Pt5TlP(001) (P4/mmm) by PET-MAD, on a structure that it relaxed and DFT didn't => MLIP adsorption energy E_ads of C at the MLIP-relaxed geometry 2.42 eV, CH3 adsorption energy from relaxation with a machine-learned potential 0.09 eV, carbon adsorption energy minus CH3 adsorption energy, relaxed and evaluated with a machine-learning interatomic potential 2.33 eV
TaIr3Sn5(0001) (P3m1) by PET-MAD, on a structure that it relaxed and DFT didn't => MLIP adsorption energy E_ads of C at the MLIP-relaxed geometry 3.77 eV, MLIP adsorption energy E_ads of O at the MLIP-relaxed geometry 1.04 eV, adsorption energy of C relative to that of O from a machine-learned potential (structures relaxed with the same potential) 2.72 eV
ThCr2Si2-type YIr2Si2(001) by learned potential, on a structure that it relaxed and DFT didn't => MLIP adsorption energy E_ads of C at the MLIP-relaxed geometry 2.33 eV, CH3 adsorption energy from relaxation with a machine-learned potential -0.19 eV, carbon adsorption energy minus CH3 adsorption energy, relaxed and evaluated with a machine-learning interatomic potential 2.51 eV
Pt2SnSb (P-6m2), (10-10) surface by PET-MAD, on a structure that it relaxed and DFT didn't => MLIP adsorption energy E_ads of C at the MLIP-relaxed geometry 3.93 eV, CH3 adsorption energy from relaxation with a machine-learned potential 0.38 eV, carbon adsorption energy minus CH3 adsorption energy, relaxed and evaluated with a machine-learning interatomic potential 3.56 eV
RhPdAl2(110) (Fm-3m) by learned potential, on a structure that it relaxed and DFT didn't => MLIP adsorption energy E_ads of C at the MLIP-relaxed geometry 3.19 eV, CH3 adsorption energy from relaxation with a machine-learned potential 0.89 eV, carbon adsorption energy minus CH3 adsorption energy, relaxed and evaluated with a machine-learning interatomic potential 2.30 eV
PrPt6B2(0001) (P6/mmm) by learned potential, on a structure that it relaxed and DFT didn't => MLIP adsorption energy E_ads of C at the MLIP-relaxed geometry 3.69 eV, CH3 adsorption energy from relaxation with a machine-learned potential 0.21 eV, carbon adsorption energy minus CH3 adsorption energy, relaxed and evaluated with a machine-learning interatomic potential 3.48 eV
MnP-type cobalt monophosphide(011) by learned potential, on a structure that it relaxed and DFT didn't => MLIP adsorption energy E_ads of C at the MLIP-relaxed geometry 3.26 eV, CH3 adsorption energy from relaxation with a machine-learned potential 0.04 eV, carbon adsorption energy minus CH3 adsorption energy, relaxed and evaluated with a machine-learning interatomic potential 3.22 eV
PrNiAs2 (P42/mmc), (110) surface by learned potential, on a structure that it relaxed and DFT didn't => MLIP adsorption energy E_ads of C at the MLIP-relaxed geometry 3.14 eV, CH3 adsorption energy from relaxation with a machine-learned potential 0.88 eV, carbon adsorption energy minus CH3 adsorption energy, relaxed and evaluated with a machine-learning interatomic potential 2.26 eV
Pt2InSn(10-10) (P-6m2) by PET-MAD, on a structure that it relaxed and DFT didn't => MLIP adsorption energy E_ads of C at the MLIP-relaxed geometry 3.92 eV, CH3 adsorption energy from relaxation with a machine-learned potential 0.41 eV, carbon adsorption energy minus CH3 adsorption energy, relaxed and evaluated with a machine-learning interatomic potential 3.51 eV
1T-rhodium ditelluride(0001) (P-3m1) by learned potential, on a structure that it relaxed and DFT didn't => MLIP adsorption energy E_ads of C at the MLIP-relaxed geometry 4.66 eV, CH3 adsorption energy from relaxation with a machine-learned potential 0.62 eV, carbon adsorption energy minus CH3 adsorption energy, relaxed and evaluated with a machine-learning interatomic potential 4.04 eV
MoNiP(11-21) (P-62m) by learned potential, on a structure that it relaxed and DFT didn't => MLIP adsorption energy E_ads of C at the MLIP-relaxed geometry 1.62 eV, MLIP adsorption energy E_ads of O at the MLIP-relaxed geometry -1.10 eV, adsorption energy of C relative to that of O from a machine-learned potential (structures relaxed with the same potential) 2.72 eV
LaIrSn(10-10) (P-62m) by PET-MAD, on a structure that it relaxed and DFT didn't => MLIP adsorption energy E_ads of C at the MLIP-relaxed geometry 2.06 eV